Computed values

compound & case & theory & γ_surf [J m-2] \\
\hline
B19 IrW & (001) face & DFT (r2SCAN) & 2.69 \\